Computed values

## one-electron, one-H⁺ reduction of [WOF3(OH)(H2O)] to [WOF3(H2O)2] in aqueous solution
ωB97M-V/C-PCM//B3LYP-D4 with no outer waters results
remark: the same calculation in ωB97M-V/SMD missed its lab check
standard potential E° vs. SHE: -0.29 V

## 0/−1 couple of [Ce(C10H12N2O8)(H2O)2] in water, ligand, in any protonation state: ethylenediaminetetraacetate
ωB97M-V/SMD//B3LYP-D4 with no outer waters and a literature proton hydration energy results
remark: this method missed its lab check; the method's mean absolute error on like measurements is 0.49 V
standard potential E° vs. SHE: 1.20 V

## half-reaction [WO2F3(H2O)]⁻(aq) + e⁻ ⇌ [WOF3(OH)2]²⁻(aq)
ωB97M-V/SMD//B3LYP-D4 with no outer waters and a literature proton hydration energy results
remark: this method missed its lab check; the method's mean absolute error on like measurements is 0.49 V
standard potential E° vs. SHE: -0.85 V

## half-cell reaction [TiF2(OH)3(H2O)]⁻(aq) + H⁺(aq) + e⁻ ⇌ [TiF2(OH)2(H2O)2]⁻(aq)
LC-ωPBE-D3(BJ)/SMD//B3LYP-D4 with no outer waters results
remark: the same calculation in ωB97M-V/SMD missed its lab check; the method's mean absolute error on like measurements is 0.44 V
standard potential E° vs. SHE: -0.28 V

## one-electron, one-H⁺ reduction of [TiCl(OH)3(H2O)2] to [TiCl(OH)2(H2O)3] in aqueous solution
ωB97M-V/SMD//B3LYP-D4 with 12 explicit outer waters results
remark: the method's mean absolute error on like measurements is 0.19 V
standard potential E° vs. SHE: 0.09 V

## the aqueous half-reaction [CeF3(H2O)5]⁺ + e⁻ ⇌ [CeF3(H2O)4] + H2O
ωB97M-V/SMD//B3LYP-D4 with no outer waters and a literature proton hydration energy results
remark: this method missed its lab check; the method's mean absolute error on like measurements is 0.49 V
standard potential E° vs. SHE: 1.09 V

## aqueous half-reaction [Ru(NH3)6(H2O)]⁴⁺ + e⁻ ⇌ [Ru(NH3)6]³⁺ + H2O
ωB97M-V/SMD//B3LYP-D4 with 12 explicit outer waters results
remark: the method's mean absolute error on like measurements is 0.19 V
standard potential E° vs. SHE: 1.92 V

## aqueous half-reaction [TiOF2(OH)2]²⁻ + H2O + H⁺ + e⁻ ⇌ [TiF2(OH)3(H2O)]²⁻
ωB97M-V/C-PCM//B3LYP-D4 with no outer waters results
remark: the same calculation in ωB97M-V/SMD missed its lab check
standard potential E° vs. SHE: -0.81 V